Simulation summary

formula  case  functional  remark  +2/+1 trap level above the valence band edge of 4H-SiC [eV]  +2/+1 ionization level below the CBM of 4H-SiC [eV]  trap energy ET − EV for the +2/+1 transition, with respect to the a-SiO₂ valence band [eV]  E_CBM(a-SiO₂) − ε(+2/+1) [eV]  +1/0 trap level above the valence band edge of 4H-SiC [eV]  +1/0 ionization level below the CBM of 4H-SiC [eV]
Si vacancy near the interface of SiO2 on 4H-SiC(11-20)  in 4H-SiC, 6.8 Å from interface 2, site coordinated by 4 C  DFT-HSE06  one site in one model; the defect moves or rebonds away from this site; this method missed its lab check  1.32  1.81  3.46  4.01  2.03  1.11